{"formula": "NV⁻ center in 3C-SiC with three side Sn atoms under (−1, −1, +2)% strain", "xc": "ΔSCF r2SCAN with Berry-phase dipoles", "Stark dipole along z [D]": -0.132}